1. (CH3)2NNH2* → CH3N(CH2)NH2* + H*, Ru(0001), 3.1 Me-amd nm⁻² precoverage, 1.59 nm² cell, Me-amd: N,N'-dimethylacetamidinate: harmonic transition-state theory on rev-vdW-DF2 (remark: this method missed its lab check on clean surfaces' barriers; any barrier to entering the layer is left out; may be too fast, as any rise to the separated fragments isn't counted) log10 of the reaction probability per collision from the gas (300 °C, if the layer doesn't block it) -6.2